r²SCAN gives InAs (F-43m) with Be on 6.25% of the In sites (1.1×10²¹ cm⁻³) (periodic array of neutral dopants, at the undoped r2SCAN+rVV10 lattice) (remark: not checked against measurements) a change from spin-orbit coupling in the Fermi level's depth in the band (undoped host with as many holes in rigid bands) of 0.102 eV.

r²SCAN gives the monoclinic β polymorph of Ga2O3 (C2/m) with Ga-site Zr doping (site fraction 8.33%, dopant density 3.2×10²¹/cm³) (periodic array of neutral dopants, site beside 6 O, at the undoped r2SCAN lattice) (remark: not checked against measurements) a change from spin-orbit coupling in the Fermi level's depth in the band (undoped host with as many electrons in rigid bands) of 0.000 eV.

r²SCAN predicts that the F-43m InAs host with sulfur incorporated at 3.12% of the arsenic lattice positions (5.6×10²⁰ cm⁻³) (periodic dopants (q = 0), undoped r2SCAN+rVV10 cell) (remark: not checked against measurements) has a change from spin-orbit coupling in the Fermi level's depth in the band (undoped host with as many electrons in rigid bands) of -0.003 eV.

r²SCAN predicts that the F-43m InAs host with selenium incorporated at 3.7% of the arsenic lattice positions (6.6×10²⁰ cm⁻³) (periodic dopants (q = 0), undoped r2SCAN+rVV10 cell) (remark: not checked against measurements) has a change from spin-orbit coupling in the Fermi level's depth in the band (undoped host with as many electrons in rigid bands) of -0.002 eV.

r²SCAN predicts that ZnO (P63mc) with Si on 6.25% of the Zn sites (2.6×10²¹ cm⁻³) (periodic array of neutral dopants, at the undoped r2SCAN lattice) (remark: not checked against measurements) has a change from spin-orbit coupling in the Fermi level's depth in the band (undoped host with as many electrons in rigid bands) of 0.001 eV.

r²SCAN predicts that P63mc GaN containing 2.7×10²¹ cm⁻³ of Zn_Ga substitutional defects (6.25% of Ga sites) (periodic neutral impurities, r2SCAN lattice of the undoped host) (remark: not checked against measurements) has a change from spin-orbit coupling in the Fermi level's depth in the band (undoped host with as many holes in rigid bands) of 0.002 eV.

r²SCAN predicts that P63mc ZnO containing 1.2×10²¹ cm⁻³ of La_Zn substitutional defects (2.78% of Zn sites) (periodic neutral impurities, r2SCAN lattice of the undoped host) (remark: not checked against measurements) has a change from spin-orbit coupling in the Fermi level's depth in the band (undoped host with as many electrons in rigid bands) of 0.001 eV.

r²SCAN predicts that P-substituted Si3Ge (P-4m2 host, 2.08% P occupancy of the Si sites, 7.5×10²⁰ dopants per cm³) (ordered alloy, periodic array of neutral dopants, site beside 4 Si, at the undoped r2SCAN lattice, site symmetry -42m) (remark: not checked against measurements; another form is close in energy, and other methods may prefer it) has a change from spin-orbit coupling in the Fermi level's depth in the band (undoped host with as many electrons in rigid bands) of 0.000 eV.

r²SCAN gives H-substituted beta-Ga2O3 (C2/m, O-site fraction 1.11%, dopant concentration 6.3×10²⁰ cm⁻³) (periodic array of neutral dopants, site beside 3 Ga (1 of them tetrahedral), at the undoped r2SCAN lattice, site symmetry m) (remark: not checked against measurements; another form is close in energy, and other methods may prefer it) a change from spin-orbit coupling in the Fermi level's depth in the band (undoped host with as many electrons in rigid bands) of 0.000 eV.

r²SCAN gives Ge:Ga (Fd-3m, [Ga] = 8.1×10²⁰ cm⁻³, 1.85% of Ge sites) (periodic array of neutral dopants, at the undoped r2SCAN lattice, conduction band edge taken at L) (remark: not checked against measurements) a change from spin-orbit coupling in the Fermi level's depth in the band (undoped host with as many holes in rigid bands) of 0.090 eV.

r²SCAN gives the monoclinic β polymorph of Ga2O3 (C2/m) with O-site F doping (site fraction 5.56%, dopant density 3.2×10²¹/cm³) (periodic array of neutral dopants, site beside 3 Ga (1 of them tetrahedral), at the undoped r2SCAN lattice, site symmetry m) (remark: not checked against measurements; another form is close in energy, and other methods may prefer it) a change from spin-orbit coupling in the Fermi level's depth in the band (undoped host with as many electrons in rigid bands) of 0.000 eV.

r²SCAN predicts that heavily antimony-doped 3C-SiC (F-43m) with 1.56% carbon-site substitution (7.6×10²⁰ cm⁻³) (periodic neutral impurities, r2SCAN lattice of the undoped host) (remark: not checked against measurements) has a change from spin-orbit coupling in the Fermi level's depth in the band (undoped host with as many electrons in rigid bands) of 0.000 eV.

r²SCAN gives N-substituted 3C-SiC (F-43m) at a doping level of 1.8×10²¹ atoms/cm³ (3.7% of C lattice positions) (periodic neutral impurities, r2SCAN lattice of the undoped host) (remark: not checked against measurements) a change from spin-orbit coupling in the Fermi level's depth in the band (undoped host with as many electrons in rigid bands) of 0.000 eV.

r2SCAN on r2SCAN+rVV10 geometries predicts that 2H-WSe2 (P63/mmc) with a substitutional Ta_W density of 5.0×10²⁰ cm⁻³ (3.12% of the W sublattice) (charge-neutral periodic doped supercell of the layered bulk, at the pristine r2SCAN+rVV10 lattice parameters) (remark: not checked against measurements) has a change from spin-orbit coupling in the Fermi level's depth in the band (undoped host with as many holes in rigid bands) of -0.053 eV.

r²SCAN predicts that SiGe (F-43m) with Bi on 3.12% of the Si sites (7.3×10²⁰ cm⁻³) (ordered alloy, periodic array of neutral dopants, at the undoped r2SCAN lattice) (remark: not checked against measurements) has a change from spin-orbit coupling in the Fermi level's depth in the band (undoped host with as many electrons in rigid bands) of 0.000 eV.

r²SCAN gives In2O3 (Ia-3) with Ti on 3.12% of the In sites (9.5×10²⁰ cm⁻³) (periodic array of neutral dopants, site beside 6 O, at the undoped r2SCAN lattice, site symmetry 2) (remark: not checked against measurements; another form is close in energy, and other methods may prefer it) a change from spin-orbit coupling in the Fermi level's depth in the band (undoped host with as many electrons in rigid bands) of -0.001 eV.

r²SCAN gives Ge:B (Fd-3m, [B] = 8.1×10²⁰ cm⁻³, 1.85% of Ge sites) (periodic array of neutral dopants, at the undoped r2SCAN lattice, conduction band edge taken at L) (remark: not checked against measurements) a change from spin-orbit coupling in the Fermi level's depth in the band (undoped host with as many holes in rigid bands) of 0.090 eV.

r²SCAN gives the monoclinic β polymorph of Ga2O3 (C2/m) with Ga-site Ti doping (site fraction 8.33%, dopant density 3.2×10²¹/cm³) (periodic array of neutral dopants, site beside 6 O, at the undoped r2SCAN lattice) (remark: not checked against measurements; dopant states pin the Fermi level, so the carrier count is an estimate) a change from spin-orbit coupling in the Fermi level's depth in the band (undoped host with as many electrons in rigid bands) of 0.000 eV.

r2SCAN on r2SCAN+rVV10 geometries gives 2H-WSe2 (P63/mmc) with a substitutional Ta_W density of 6.7×10²⁰ cm⁻³ (4.17% of the W sublattice) (charge-neutral periodic doped supercell of the layered bulk, at the pristine r2SCAN+rVV10 lattice parameters) (remark: not checked against measurements) a change from spin-orbit coupling in the Fermi level's depth in the band (undoped host with as many holes in rigid bands) of -0.056 eV.

r²SCAN gives InAs (F-43m) with Zn on 3.12% of the In sites (5.6×10²⁰ cm⁻³) (periodic array of neutral dopants, at the undoped r2SCAN+rVV10 lattice) (remark: not checked against measurements) a change from spin-orbit coupling in the Fermi level's depth in the band (undoped host with as many holes in rigid bands) of 0.095 eV.

r²SCAN predicts that P-substituted 3C-SiC (F-43m) at a doping level of 1.8×10²¹ atoms/cm³ (3.7% of Si lattice positions) (periodic neutral impurities, r2SCAN lattice of the undoped host) (remark: not checked against measurements) has a change from spin-orbit coupling in the Fermi level's depth in the band (undoped host with as many electrons in rigid bands) of 0.000 eV.

r2SCAN on r2SCAN+rVV10 geometries predicts that 2H-WS2 (P63/mmc) with Nb on 2% of the W sites (3.7×10²⁰ cm⁻³) (bulk layered crystal, periodic array of neutral dopants, at the undoped r2SCAN+rVV10 lattice) (remark: not checked against measurements) has a change from spin-orbit coupling in the Fermi level's depth in the band (undoped host with as many holes in rigid bands) of -0.001 eV.

r²SCAN gives P-doped 4H-SiC (P6₃mc, 1.56% of Si sites substituted, 7.6×10²⁰ cm⁻³) (periodic array of neutral dopants, site beside 4 C (quasi-cubic), at the undoped r2SCAN lattice, site symmetry 3m) (remark: not checked against measurements; another form is close in energy, and other methods may prefer it) a change from spin-orbit coupling in the Fermi level's depth in the band (undoped host with as many electrons in rigid bands) of 0.000 eV.

r²SCAN predicts that the monoclinic β polymorph of Ga2O3 (C2/m) with O-site Br doping (site fraction 5.56%, dopant density 3.2×10²¹/cm³) (periodic array of neutral dopants, site beside 3 Ga (1 of them tetrahedral), at the undoped r2SCAN lattice) (remark: not checked against measurements; forms that distort the whole host were lower) has a change from spin-orbit coupling in the Fermi level's depth in the band (undoped host with as many electrons in rigid bands) of 0.000 eV.